| crystal | case | method | remark | oxygen-17 quadrupolar coupling C_Q [MHz] |
|---|---|---|---|---|
| a-InGaZnO<sub>4</sub> at a low density of 4.75 g/cm³ | O atom (bonded to 1 Ga and 3 Zn at 1.84 to 2.16 Å), defect-free, quenched sample 1 | r²SCAN with semicore states | such values missed their lab check; a learned potential made the glass | 3.24 |